Computed values

PBEsol against the same mixture relaxed again run on BaLaO (space group P4/nmm), compare: mixture finished: energy in PBEsol above the mixture of its competing phases = 74 meV per atom